SmCd2, (10-10) film, about 9 Å thick, with In for the outermost Cd / PBEsol / avg. NN distance r$_{NN}$: 3.058 angstrom / separation of the outermost nuclei along the surface normal: 7.433 angstrom / substituent–host nearest-neighbor distance in the film: 3.024 angstrom
Ti$_3$Ga(001) surface (Pmmn), 10.2 Å film / r2SCAN / avg. NN distance r$_{NN}$: 2.719 angstrom / z$_{max}$ − z$_{min}$ of the slab's atomic positions: 8.736 angstrom / minimum atomic pair distance r$_{min}$: 2.671 angstrom
Mg$_6$Rh$_2$Pd(0001) surface (P$\bar{3}$m1), 16.9 Å film / r2SCAN / avg. NN distance r$_{NN}$: 2.664 angstrom / z$_{max}$ − z$_{min}$ of the slab's atomic positions: 15.70 angstrom / minimum atomic pair distance r$_{min}$: 2.540 angstrom
PtNiO$_2$(11$\bar{2}$0) surface (R$\bar{3}$m), 8.5 Å film / PBEsol (remark: not the ground state) / avg. NN distance r$_{NN}$: 1.916 angstrom / z$_{max}$ − z$_{min}$ of the slab's atomic positions: 7.122 angstrom / minimum atomic pair distance r$_{min}$: 1.879 angstrom
Tl2ZnF4 (I4/mmm), (100) surface, 6.2 Å film / HSE06 / avg. NN distance r$_{NN}$: 2.235 angstrom / z$_{max}$ − z$_{min}$ of the slab's atomic positions: 4.178 angstrom / minimum atomic pair distance r$_{min}$: 1.940 angstrom
Sc$_4$ZnC$_2$Bi(11$\bar{2}$0) surface (P$\bar{6}$m2), 5.0 Å film / r2SCAN / avg. NN distance r$_{NN}$: 2.319 angstrom / z$_{max}$ − z$_{min}$ of the slab's atomic positions: 4.218 angstrom / minimum atomic pair distance r$_{min}$: 2.111 angstrom
RbAmO$_2$F$_2$(11$\bar{2}$0) surface (R$\bar{3}$m), 6.3 Å film / PBEsol / avg. NN distance r$_{NN}$: 2.164 angstrom / z$_{max}$ − z$_{min}$ of the slab's atomic positions: 4.426 angstrom / minimum atomic pair distance r$_{min}$: 1.812 angstrom
RuRh$_4$Pt$_4$(100) surface (I4/mmm), 4.1 Å film / r2SCAN / avg. NN distance r$_{NN}$: 2.578 angstrom / z$_{max}$ − z$_{min}$ of the slab's atomic positions: 2.683 angstrom / minimum atomic pair distance r$_{min}$: 2.458 angstrom
CaPtZnAl$_2$(100) surface (I4mm), 12.4 Å film / r2SCAN / avg. NN distance r$_{NN}$: 2.603 angstrom / z$_{max}$ − z$_{min}$ of the slab's atomic positions: 10.42 angstrom / minimum atomic pair distance r$_{min}$: 2.423 angstrom
Zr2Ta3Ir (P63/mmc), (10-10) surface, 4.8 Å film / r2SCAN / avg. NN distance r$_{NN}$: 2.735 angstrom / z$_{max}$ − z$_{min}$ of the slab's atomic positions: 2.786 angstrom / minimum atomic pair distance r$_{min}$: 2.557 angstrom
Hf$_3$Mn$_2$Fe(101) surface (P4/mmm), 11.8 Å film / PBEsol / avg. NN distance r$_{NN}$: 2.575 angstrom / z$_{max}$ − z$_{min}$ of the slab's atomic positions: 11.62 angstrom / minimum atomic pair distance r$_{min}$: 2.350 angstrom
ZrMnGe$_2$(100) surface (P4/nmm), 11.2 Å film / r2SCAN / avg. NN distance r$_{NN}$: 2.615 angstrom / z$_{max}$ − z$_{min}$ of the slab's atomic positions: 9.832 angstrom / minimum atomic pair distance r$_{min}$: 2.487 angstrom
KRhSe$_2$(10$\bar{1}$0) surface (P$\bar{3}$m1), 13.2 Å film / HSE06 / avg. NN distance r$_{NN}$: 2.630 angstrom / z$_{max}$ − z$_{min}$ of the slab's atomic positions: 11.47 angstrom / minimum atomic pair distance r$_{min}$: 2.360 angstrom
LaIr$_2$Ge$_2$(100) surface (P4/nmm), 8.5 Å film / r2SCAN / avg. NN distance r$_{NN}$: 2.585 angstrom / z$_{max}$ − z$_{min}$ of the slab's atomic positions: 6.724 angstrom / minimum atomic pair distance r$_{min}$: 2.421 angstrom
YCu$_2$As$_2$(11$\bar{2}$0) surface (P$\bar{3}$m1), 4.0 Å film / r2SCAN / avg. NN distance r$_{NN}$: 2.451 angstrom / z$_{max}$ − z$_{min}$ of the slab's atomic positions: 2.267 angstrom / minimum atomic pair distance r$_{min}$: 2.364 angstrom
KCuTe(11$\bar{2}$0) surface (P$\bar{6}$m2), 11.0 Å film / HSE06 / avg. NN distance r$_{NN}$: 2.784 angstrom / z$_{max}$ − z$_{min}$ of the slab's atomic positions: 9.258 angstrom / minimum atomic pair distance r$_{min}$: 2.430 angstrom